First-principles data

rhombohedral Ta2W3Ru2 (R-3m); PBEsol; elastic constant C33: 486.4 GPa; elastic constant C44: 94.00 GPa; Poisson's ratio (Hill average): 0.340; longitudinal speed of sound in a polycrystal: 5.017 km/s; transverse speed of sound in a polycrystal: 2.471 km/s; elastic Debye temperature: 330.6 K
orthorhombic AlInSbBi (Pmm2), -0.8% biaxial strain in the (010) plane; PBEsol; lowest optical phonon at the zone centre (negative if imaginary): 32.79 cm⁻¹
ZrGeO4 (Cmmm); mBEEF; hole mass (harmonic mean over directions): 1.801 m_e
tetragonal TaRhCoZn (I-4m2); PBEsol (remark: without LO-TO splitting); highest zone-center phonon: 229 cm-1
In2Ga5P3Bi4 (R3m); r²SCAN; density: 6.308 g/cm³; mean distance to the nearest neighbour: 2.572 Å; lattice constant a: 4.308 Å; lattice constant c: 74.05 Å; mean distance from the Bi site to its 4 nearest neighbours: 2.709 Å
rhombohedral Pb5S4Se (R-3m); HSE06 (remark: doubtful); electron effective mass: 0.16 m_e
orthorhombic NbIr (Cmmm); HSE06; density of states within about 0.2 eV of the Fermi level: 0.564 states/eV per atom; mean Fermi velocity: 4.797 10⁵ m/s
TaW3Ni2 (Fmm2); PBEsol; longitudinal speed of sound in a polycrystal: 5.374 km/s; transverse speed of sound in a polycrystal: 2.912 km/s; elastic Debye temperature: 399.6 K
orthorhombic TiTaSi4 (F222); PBEsol+DMFT; largest lasting moment of a d shell in the paramagnet: 0.043 μB; largest instantaneous moment of a d shell: 1.626 μB; mass enhancement of the quasiparticles: 1.046
rhombohedral In3Al2P3As2 (R3m), at 6 GPa; PBEsol; computed smallest direct gap: 0.997 eV
orthorhombic CrMo2Ir6Zn3 (Cmmm); PBEsol; longitudinal speed of sound in a polycrystal: 5.274 km/s; transverse speed of sound in a polycrystal: 2.889 km/s; elastic Debye temperature: 400.1 K
monoclinic H2Ba2SOI2 (Cm), on the lattice of H2Pb2SOI2; HSE06; computed band gap: 3.61 eV
monoclinic SrRu2S4O2 (C2), -1% biaxial strain in the (001) plane; PBEsol; density of states within about 0.2 eV of the Fermi level: 0.496 states/eV per atom; energy relative to the unstrained cell: 1.841 meV/atom; mean in-plane stress, positive in tension: -1.578 GPa
rock-salt CaSe (Fm-3m); GW (G0W0 from r²SCAN); computed band gap: 3.86 eV [observed: band gap 3.85 eV (NaCl type, single crystal, 2 K, indirect, X conduction band to Gamma valence band)]
rhombohedral Be3CdZn3S7 (R3m); vdW-DF3-opt2 (remark: doubtful: it includes the strain energy of another functional's geometry); formation energy: -0.94 eV/atom
Ge2Si7C (R3m); PET-OMat-S (machine-learned potential); shear modulus (Hill average): 54.65 GPa; Young's modulus (Hill average): 135.4 GPa; elastic constant C11: 153.1 GPa; elastic constant C12: 51.14 GPa; elastic constant C13: 43.22 GPa; elastic constant C33: 200.5 GPa